| Formula | Space group | Case | Functional | Remark | Result |
|---|---|---|---|---|---|
| bare TiN(100) | - | reaction HfCl4 → HfCl3* + Cl* at a full inhibitor layer of pyridine (bound by pyridine → C5H4N* + ½ H2; 4.5 per nm²), 1.78 nm² cell | r²SCAN+rVV10 | other bonds change too; the inhibitors move aside, over an unknown barrier | Bader net atomic charge of the reacting Ti at the saddle point 1.87 e; Bader net atomic charge of the reacting N at the saddle point -1.87 e; Bader net atomic charge of the reacting Hf at the saddle point 2.25 e; Bader net atomic charge of the reacting Cl at the saddle point -0.70 e |
| amorphous In-Ga-Zn oxide (In:Ga:Zn = 10:1:1) | - | O atom (neighbours Ga at 1.92 Å (which has 5 O), In at 2.12 Å (5 O), In at 2.22 Å (5 O), In at 2.43 Å (6 O)), defect-free, quenched sample 2 | LAK ΔSCF on r²SCAN geometries | not checked against measurements; a learned potential made the glass | O 1s core-level binding energy shift relative to the O average in the defect-free film 0.27 eV |
| aqueous conversion of [Mg(C6H5O7)(H2O)3]⁻ (octahedral, singlet, ligand bound by 1 alcohol OH and 2 carboxyl O, protonated at coordinated alcohol O) to [Mg(C6H5O7)(H2O)4]⁻ (octahedral, singlet, ligand bound by 1 alcohol OH and 1 carboxyl O, protonated at coordinated alcohol O) | - | balanced by liquid water; ligand, in any protonation state: citrate | LC-ωPBE-D3(BJ)/SMD//B3LYP-D4 with no outer waters | not checked against measurements | standard Gibbs free energy change at 25 °C 27.4 kJ mol⁻¹ |
| gaseous Ir(C2H4)2Cp | - | 10 Pa in 100 Pa of N2 | unimolecular rate theory on PBE0-D3(BJ) | the same calculation in ωB97M-V missed its lab check on main-group rates | log10 of an upper bound on the total one-step unimolecular decomposition rate in s⁻¹ at 100 °C -10.8; log10 of an upper bound on the total one-step unimolecular decomposition rate in s⁻¹ at 200 °C -4.6; log10 of an upper bound on the total one-step unimolecular decomposition rate in s⁻¹ at 300 °C -0.6; log10 of an upper bound on the total one-step unimolecular decomposition rate in s⁻¹ at 400 °C 2.2; T at which k$_{uni}$,max = 0.01 s⁻¹ (upper bound, all one-step unimolecular decomposition channels) 260 °C |
| wurtzite Al$_{0.67}$Sc$_{0.33}$N with Zn on 8.33% of the cation sites and O on 8.33% of the anion sites | - | stress-free, one quasi-random Al28Sc16Zn4N44O4 cell | r²SCAN+rVV10 | - | mean Born effective charge of Al, ⊥ c 2.64 e; mean transverse (Born) effective charge Z*$_{T}$ of Al for displacement and polarization along c 2.76 e; mean Born effective charge of Sc, ⊥ c 3.04 e; mean transverse (Born) effective charge Z*$_{T}$ of Sc for displacement and polarization along c 3.40 e; mean Born effective charge of Zn, ⊥ c 1.88 e; mean transverse (Born) effective charge Z*$_{T}$ of Zn for displacement and polarization along c 1.93 e |
| Co self-adatom on Co(0001) in the presence of 0.25 ML S | - | - | RPBE | the same calculation in r2SCAN+rVV10 missed its lab check on metal adatoms; the added element's arrangement is assumed | adsorption energy relative to the free atom (negative = bound) -3.756 eV |
| H-covered 4H-SiC(0001) with bilayer steps, apart from the reacting sites | - | reaction Al(CH3)3(g) → Al(CH3)2* + CH3* (dissociative adsorption) at two neighbouring atoms of a step's edge (bare C and bare C), 2.62 nm² cell | transition-state theory on r²SCAN+rVV10 | this method missed its lab check on barriers; a barrierless path may exist; a lower path may exist; a spin crossing wasn't calculated; its electronic state is in doubt | log10 of the rate constant in s⁻¹ from the adsorbed state at 1100 °C 8.0; log10 of the rate constant in s⁻¹ from the adsorbed state at 1350 °C 8.7; log10 of the rate constant in s⁻¹ from the adsorbed state at 1600 °C 9.1 |
| silicon | Fd-3m, No. 227 | ordered alloy with C substituting for 1 of 32 Si atoms, neutral Si31C cell of symmetry I-43m, in shear on (111) along [11-2], other stresses relaxed | r²SCAN | - | ΔV/V$_{0}$ at shear strain γ = 42% -7.3 % |
| undercoordinated Ge atom (three bonds to Si, one dangling bond) near the boundary between SiO$_{2}$ and the (001) surface of relaxed Si$_{0.75}$Ge$_{0.25}$ | - | 0.5 Å into the Si0.75Ge0.25 from interface 2, total charge 0, reaction: Ge• + H2 → Ge-H + H | HSE06 + transition-state theory with a kT/h prefactor | one path at one site in one model; the released atom ends up bonded, not free; this method missed its lab check | log10 of the ZPE-corrected reverse rate constant in s⁻¹ at 125 °C 2.2; log10 of the ZPE-corrected reverse rate constant in s⁻¹ at 400 °C 6.8 |
| product complex of the gas-phase ligand exchange MoH2Cp2 + BCl3 → MoHCp2Cl + BHCl2 | - | singlet | PBE0-D3(BJ)//ωB97X-D3(BJ) | not checked against measurements | relative enthalpy at 298 K (vs. separated reactants) -46.7 kJ mol⁻¹ |
| [Ta(C$_{4}$H$_{2}$O$_{4}$)(OH)$_{3}$(H$_{2}$O)] in aqueous solution | - | octahedral, singlet, ligand bound by 2 carboxyl O; ligand, in any protonation state: maleate | B3LYP-D4/C-PCM with no outer waters | - | min. Ta–O bond length (ligand carboxyl O) 2.023 angstrom; d$_{max}$(Ta–O_carboxyl) 2.040 angstrom; min. bond length (Ta-OH) 1.905 angstrom; longest Ta–OH bond length 1.916 angstrom; Ta–OH₂ distance 2.284 angstrom |
| hafnium | P6$_{3}$/mmc, No. 194 | Nb_Hf at the (0001) I2 stacking fault | PBEsol on r²SCAN geometries | not checked against measurements | ΔE$_{seg}$ (site adjacent to the fault plane, nearest position, negative = segregation favored) -0.155 eV |